[HSE06] AlN (R3m), As substituting for N (site 2 of 5), 1 in 35 (remark: doubtful: two programs disagree under PBEsol): energy of substitution = 5.21 eV